Formula, Space group, Theory, Remark, "E_mix (ref. Ba3Sc4O9 and Pb3Sc4O9, both R-3m) [meV atom⁻¹]"
BaPb2Sc4O9, R-3m, HSE06, doubtful: the cell and its end members may not have kept one structure, -32.55